{"formula": "Rb2HgZnF6", "sg": "No. 225", "xc": "HSE06", "calculated minimum direct energy gap [eV]": 3.75}
{"formula": "Rb6PtS2", "sg": "No. 71", "xc": "HSE06", "calculated minimum direct energy gap [eV]": 2.79}
{"formula": "K4ZnP2", "sg": "No. 166", "xc": "HSE06", "calculated minimum direct energy gap [eV]": 1.70}
{"formula": "BaBiO2I", "sg": "No. 63", "xc": "HSE06", "calculated minimum direct energy gap [eV]": 4.27}
{"formula": "Ra2AcSbO6", "sg": "R3", "xc": "r²SCANh", "calculated minimum direct energy gap [eV]": 4.58, "calculated density [g cm⁻³]": 8.09, "energy relative to competing phases [meV atom⁻¹]": 132}
{"formula": "MnFeO4", "sg": "Imma", "xc": "HSE06", "calculated minimum direct energy gap [eV]": 3.04, "calculated density [g cm⁻³]": 4.57}
{"formula": "TiOF2", "sg": "P3121", "xc": "PBE", "calculated minimum direct energy gap [eV]": 2.99}
{"formula": "Sr2MnTaO6", "sg": "I4/m", "xc": "HSE06", "calculated minimum direct energy gap [eV]": 2.85}
{"formula": "Lu2HfH2O4", "sg": "P-3m1", "xc": "HSE06", "calculated minimum direct energy gap [eV]": 4.87}
{"formula": "YAgS2", "sg": "No. 109", "xc": "HSE06", "calculated minimum direct energy gap [eV]": 3.10, "calculated density [g cm⁻³]": 4.90, "energy relative to competing phases [meV atom⁻¹]": 21}
{"formula": "RbYCl4", "sg": "No. 2", "xc": "r²SCAN0", "calculated minimum direct energy gap [eV]": 7.46, "calculated density [g cm⁻³]": 2.65}
{"formula": "Li2ZnO2", "sg": "No. 115", "xc": "HSE06", "calculated minimum direct energy gap [eV]": 4.44, "calculated density [g cm⁻³]": 3.91}
{"formula": "Cs2ThF6", "sg": "No. 12", "xc": "HSE06", "calculated minimum direct energy gap [eV]": 8.44, "calculated density [g cm⁻³]": 5.15, "energy relative to competing phases [meV atom⁻¹]": 27}
{"formula": "K2O3(ClO4)", "sg": "No. 31", "xc": "PBEsol", "calculated minimum direct energy gap [eV]": 1.13}
{"formula": "FeInI4Br", "sg": "No. 1", "xc": "r²SCAN+U", "calculated minimum direct energy gap [eV]": 2.34}
{"formula": "BaVS3", "sg": "Fdd2", "xc": "r2SCAN", "calculated minimum direct energy gap [eV]": 0.54}
{"formula": "Pb2SbO3Cl", "sg": "No. 146", "xc": "HSE06+D3", "calculated minimum direct energy gap [eV]": 3.30, "calculated density [g cm⁻³]": 6.73, "energy relative to competing phases [meV atom⁻¹]": 164}
{"formula": "Cr2O(PO4)", "sg": "No. 15", "xc": "r²SCAN+U", "calculated minimum direct energy gap [eV]": 1.16}
{"formula": "RbBeNbO4", "sg": "No. 173", "xc": "HSE06", "calculated minimum direct energy gap [eV]": 6.17}
{"formula": "LiB2F7", "sg": "No. 2", "xc": "r2SCAN", "calculated minimum direct energy gap [eV]": 9.68}
{"formula": "Hg2I3Br", "sg": "No. 25", "xc": "HSE06", "calculated minimum direct energy gap [eV]": 1.96}
{"formula": "Sr2ScAlO5", "sg": "No. 46", "xc": "HSE06", "calculated minimum direct energy gap [eV]": 4.91}
{"formula": "CoFeSiO4", "sg": "No. 9", "xc": "r²SCAN+U", "calculated minimum direct energy gap [eV]": 2.34}
{"formula": "Ba6Hf4O13(OH)2", "sg": "P1", "xc": "HSE06", "calculated minimum direct energy gap [eV]": 4.80, "calculated density [g cm⁻³]": 7.28, "energy relative to competing phases [meV atom⁻¹]": 30}